Simulation summary

We ran r2SCAN+rVV10 on isolated Pb atom on defective free-standing ML 1T-TiS2 (one V_S, upper S sublayer) (initial adsorption site, atom arriving from below) (remark: the spin state depends on the k-mesh) and found that its Hirshfeld moment of Pb is 0.01 μB and its net spin moment is 3.02 μB.